compound & symmetry & functional & result \\
\hline
Hf$_4$Cu$_3$SrO$_{12}$ & No. 204 & DFT (r2SCAN) & B/G 2.01; longitudinal speed of sound 6.42 km s⁻¹; shear-wave speed c$_s$ 3.51 km s⁻¹; average sound speed v$_{avg}$ 3.91 km s⁻¹; Debye temperature θ$_D$ 514 K; minimum phonon thermal conductivity 1.5 W/mK \\
Ga$_2$Pd$_9$Te & No. 123 & DFT (r2SCAN) & heat of formation -0.37 eV per atom \\
TbFe2Si2 & I4/mmm & DFT (r2SCAN) & density of states at the Fermi level 0.27 per eV per atom \\
Rb$_2$Fe(SO$_4$)$_2$·6H$_2$O & No. 14 & r2SCAN+U & Fe magnetic moment 3.48 Bohr magnetons \\
Rh6CuZn & C2/m & DFT (r2SCAN) & Re(ε) at 633 nm -26; imaginary part of the relative permittivity at 633 nm 43 \\
AlPd$_5$Y & No. 123 & DFT (r2SCAN) & ħω_p 4.24 eV; rms electron group velocity at E$_F$ 6.47 ×10⁵ m/s; figure of merit ρ$_{0λ}$ 18.5 ×10⁻¹⁶ Ω m²; smallest principal plasma frequency 4.08 eV; maximum plasma energy ħω_p 4.31 eV; ρλ product along the best axis 18.4 ×10⁻¹⁶ Ω m² \\
Cu2GeTe3 & P1 & r2SCAN+rVV10 & average QTAIM charge of Cu 0.19 e; average QTAIM charge of Ge 0.40 e; average QTAIM charge of Te -0.26 e \\
InCa$_2$Br$_5$ & No. 63 & r2SCAN+rVV10 & average QTAIM charge of Ca 1.56 e; average QTAIM charge of In 0.76 e; average QTAIM charge of Br -0.78 e \\